{"compound": "RuIr5Ga6", "space_group": "Immm, #71", "method": "r2SCAN", "N(E_F) including spin-orbit coupling [per eV per atom]": 0.13}